DFT results

When Zn diffusing interstitially in α-quartz silica (P3₂21, No. 154) (path: the lowest for long-range travel along one line, charge +2) is calculated with r²SCAN (remark: not checked against measurements), the migration energy E_m at ΔV/V_0 = -1.5% (hydrostatic) is 0.066 eV, the migration energy E_m at ΔV/V_0 = +1.5% (hydrostatic) is 0.081 eV, the migration energy at -2% biaxial strain in the (001) plane is 0.076 eV, the migration energy at +2% biaxial strain in the (001) plane is 0.072 eV, the diffusion barrier for the most favourable orientation under uniaxial [100] loading, strain -1% is 0.055 eV and the diffusion barrier for the most favourable orientation under uniaxial [100] loading, strain +1% is 0.084 eV.
We ran HSE on oxygen adatom on free-standing single-layer 1T-HfSe₂ (remark: the same atoms are lower as another defect; such sites, shapes and spins missed their lab check) and found that its total spin moment, charge state 0 is 0.0 μ_B, its nearest-neighbor O–Se distance in charge state 0 is 1.79 Å, its O atom height h relative to the outer atomic plane of the sheet at charge 0 is 0.08 Å, its O Bader charge, charge state 0 is -1.17 e, its total spin moment, charge state -2 is 0.0 μ_B and its nearest-neighbor O–Hf distance in charge state -2 is 1.77 Å.